Simulation summary

* LaPtAl4Ge2 (space group R-3m): r2SCAN Re εr at 633 nm wavelength 7.1, Im(ε) at 633 nm 25
* Cs2Sc2TiSe6 (space group C2/m, #12): r2SCAN+rVV10 occupied Se 4p band centre relative to the VBM -2.27 eV
* La3Ni2PtZn3 (space group P-62m, #189): r2SCAN G 27.9 GPa, Young modulus 75.0 GPa, Poisson ratio 0.34, density 8.36 g/cc, bulk modulus 78.8 GPa, elastic anisotropy (universal index) 0.27
* PdAuO2 (space group C2/m, #12): r2SCAN Pugh's ductility index (B/G) 3.68, longitudinal speed of sound 4.13 km s⁻¹, transverse sound velocity 1.84 km s⁻¹, average sound velocity 2.08 km s⁻¹, characteristic Debye temperature Θ 258 K, minimum lattice thermal conductivity 0.75 W/(m·K)